Calculated properties

Crystal & System & Functional & Remark & Result \\
\hline
V_O with 2 added H near the a-SiO2/a-InGaZnO4 interface & 0.8 Å into the amorphous InGaZnO4 from interface 1 & TASK & one site in one model; a metastable level in HSE06; the passivant doesn't stay bonded at the defect; the same calculation in HSE06 missed its lab check & ε(+3/+2) − E_VBM, a-InGaZnO4 0.19 eV \\
near-interface Ga vacancy in an a-Al2O3/a-InGaZnO4 stack & 0.4 Å into the amorphous InGaZnO4 from interface 1 & HISS & one site in one model; the glass itself may hold the carrier; includes a wider rearrangement of the stack; the same calculation in HSE06 missed its lab check & ε(-1/-3) − E_VBM, a-InGaZnO4 2.58 eV \\